Calculated properties

Compound & Space group & System & Theory & Remark & Result \\
\hline
gas-phase dissociative electron attachment e⁻ + BH2(NEt2) → BH2 + NEt2⁻ & - & - & PBE0-D3(BJ)//ωB97X-D3(BJ) & not checked against measurements & thermochemical threshold energy at 0 K 4.87 eV \\
OH-terminated amorphous HfO2 (6.7 OH nm⁻²) & - & reaction O-H* + Hf(MeCp)2Me2 → O-Hf(MeCp)2Me* + CH4 (Hf(MeCp)2Me2 = dimethylbis(methylcyclopentadienyl)hafnium) at a full inhibitor layer of bis(dimethylamino)dimethylsilane (bound by SiMe2(NMe2)2 + H* → SiC4H12N* + C2H7N; 1.7 per nm²), less one molecule per cell,, slab cell with a surface area of 1.19 nm² & rev-vdW-DF2//r2SCAN+rVV10 & not checked against measurements; one patch of a glass that a learned potential made & transition-state energy (relative to the separated reactants) -0.09 eV; activation barrier (from the adsorbed state) 1.06 eV; shift of the transition-state energy by the inhibitor (inhibited less uninhibited surface, each at its best site) 0.19 eV; reaction energy (from the separated reactants to the adsorbed products) -2.00 eV; reaction energy (from the separated reactants to the separated products) -1.76 eV \\
gaseous MoO2Cl(OiPr) & - & name: chloro(isopropoxo)dioxomolybdenum & ωB97M-V//ωB97X-D3(BJ) & the ion is at best metastable & change in the cation's energy on relaxing from the neutral's geometry -0.78 eV \\
InGaZnO4 & P2/m & vacancy of Zn, with its cations ordered, in its lowest form at each charge & DD-r2SCAN & not checked against measurements & lowest principal value of the elastic dipole (positive if it expands the crystal) (charge -2, Fermi level at the valence band top) -6.8 eV; middle principal value of the elastic dipole (positive if it expands the crystal) (charge -2, Fermi level at the valence band top) 2.4 eV; highest principal value of the elastic dipole (positive if it expands the crystal) (charge -2, Fermi level at the valence band top) 4.4 eV \\
Ti(CH3)* dissociation into Ti(CH2)* and H* on the Si-terminated C49-TiSi2(021) surface (a < c < b) & - & - & optB88-vdW//rev-vdW-DF2 & the same calculation in rev-vdW-DF2 missed its lab check; the barrier may be too low, as DFT didn't follow the whole path & activation barrier from the adsorbed reactant 0.94 eV \\
cubic In2O3 & - & native O interstitial neighboring Si replacing In (O_i–Si_In), charge +1, on the In site with 6 O at 2.13 to 2.23 Å, atom: Si with 5 O at 1.70 to 1.93 Å, part of the defect & DFT (r2SCAN) & - & Bader charge of Si (ground state) 3.17 e \\
aqueous Si–N bond cleavage in Si(NHSiH3)2(OH)-NHSiH3 (Si3N4 cluster model) by H2O with the assistance of H2SO4 & - & with 3 extra water molecules treated explicitly, 1 mol L⁻¹ preassembled etchant, via an associative pathway & r2SCAN-D4/SMD//B3LYP-D4 & this method missed its lab check & Gibbs energy of the third intermediate relative to the separated reactants (adduct, 25 °C) -5.0 kJ/mol; Gibbs energy of the fourth transition state relative to the separated reactants (Si-N breaks, 25 °C) 4.8 kJ/mol; Gibbs energy of the product complex relative to the separated reactants (25 °C) -45.5 kJ/mol \\
diamond cubic Si & - & interstitial Cr neighboring Al at a substitutional site (Cr_i–Al_Si), charge 0, spin 5/2, about C3v symmetry, nucleus: Cr with 9 Si at 2.50 to 2.77 Å and 1 Al at 2.51 Å, part of the defect and with the most spin & hybrid DFT (HSE06) & transition-metal guests' couplings missed their lab check; the orbital term is left out, and may be large & isotropic ⁵³Cr hyperfine coupling a 17.6 MHz; axial ⁵³Cr hyperfine coupling b (A∥ = a + 2b) -0.04 MHz \\
borophosphosilicate glass with three B and two P to 14 Si (modelled as Si28B6P4O75) & - & reaction B-O + NH3 → B-NH2 + H-O of one molecule with one B-O bond, at one 1.35 Å bond picked as typical, with the attacked B bonded to 3 O, and the leaving O to 1 B and 1 Si at an angle of 149° to the bond & rev-vdW-DF2 on r2SCAN+rVV10 geometries & barely checked against measurements; the glass is a bond-switching model; probably about 0.2 eV too low, to judge by coupled cluster on molecules & transition-state energy (relative to the free gas and the empty glass) 1.01 eV \\
Ir & Fm-3m & Ti-O pair (Ti on Ir's site and O off-centre on a vacant Ir site), 108-site supercell & RPBE on rescaled r2SCAN geometries & not checked against measurements; may include binding to the vacancy beside O; the interaction reaches far, so further shells and periodic images may matter; only an order of magnitude, with no vibrational entropy & log10 of the equilibrium pairing constant (the pairs' concentration over the product of the lone atoms', all per host atom, in dilute solution at 100 °C) 11.0; log10 of the equilibrium pairing constant (the pairs' concentration over the product of the lone atoms', all per host atom, in dilute solution at 400 °C) 6.3 \\
reaction AlCpI2* → AlI2* + (Cp)* on Al/Co-terminated CoAl(110) & - & - & r2SCAN+rVV10//rev-vdW-DF2 & the same calculation in rev-vdW-DF2 missed its lab check; the energy of spin polarization is rev-vdW-DF2's; the barrier may be far too high, as the path may not begin at the reactant's lowest pose; only an estimate, as no saddle converged; the slab's lower magnetic state isn't used & energy of the transition state relative to the gas-phase reactant -3.83 eV \\
corundum-type Ga2O3 & - & Y replacing Ga (Y_Ga), uncharged defects at 1E20/cm3, mean over crystal directions & HSE06 (partly with r2SCAN force constants) + T-matrix and Boltzmann transport & the same calculation in r2SCAN missed its lab check & lattice thermal conductivity at 300 K (free paths limited by boundaries to 20 nm) 5.31 W/(m K); lattice thermal conductivity at 300 K (free paths limited by boundaries to 100 nm) 7.82 W/(m K); lattice thermal conductivity at 300 K (free paths limited by boundaries to 1000 nm) 11.2 W/(m K) \\
gas-phase reaction MoH2Cp2 + Si(O)(OSiH3)2 → MoH(OSiH(OSiH3)2)Cp2 & - & second reactant: a molecular model of a silanone, which is an Si=O; surface modeled: silica & ωB97X-D3(BJ) & - & Mo-H distance (reacting bond in the first reactant) 1.67 Å; Mo-H Mayer bond order (reacting bond in the first reactant) 0.84; Hirshfeld charge on the Mo in the first reactant 0.35 e \\
MgAl2O4 (amorphous) & - & reaction Mg-O + H2O → Mg-OH + H-O of one molecule with one Mg-O bond, site: one bond selected for low TS energy, length: 2.27 Å, attacked Mg neighbours: 5 O, leaving O neighbours: 2 Al + 2 Mg, angles to the bond at O: 86°, 89°, 127° & r2SCAN on r2SCAN+rVV10 geometries & not checked against measurements; a learned potential made the glass; other bonds change too; the search is unsure in glasses with a metal & energy of the molecule beside the bond before it reacts (relative to the free gas and the empty glass) -0.07 eV \\
the gas-phase reaction ZrCp2Et2 → ZrCp2Et + Et & - & - & a collision-limit estimate on ωB97M(2)//PBE0-D3(BJ) & not checked against measurements & log10 of an upper bound on the high-pressure rate constant in s⁻¹ (200 °C) -4.8; log10 of an upper bound on the high-pressure rate constant in s⁻¹ (300 °C) -0.4; log10 of an upper bound on the high-pressure rate constant in s⁻¹ (400 °C) 2.6 \\
wurtzite GaN & P63mc & Sb on Ga's site, in its lowest form at each charge & DD-r2SCAN & not checked against measurements & transition level above valence band (+2/+1) 2.81 eV; pressure coefficient of the transition level's height above the valence band (+2/+1) 12 meV/GPa; pressure coefficient of the transition level's depth below the conduction band (+2/+1) 25 meV/GPa \\